Simulation summary

Within r2SCAN+rVV10, Ruddlesden-Popper Sr2TiO4 with 2 K for Sr and 2 Ta for Ti in 4 formula units (lowest arrangement found, stress-free, space group P4mm) (remark: not checked against measurements) is found to have an effective coordination number (ECN) of potassium of 8.5, a maximum deviation of potassium from its ideal crystallographic position of 0.18 Å, a mean titanium–ligand distance of 1.960 Å, a length of the shortest bond to any titanium atom of 1.903 Å, an effective coordination number (ECN) of titanium of 5.9 and a maximum deviation of titanium from its ideal crystallographic position of 0.03 Å.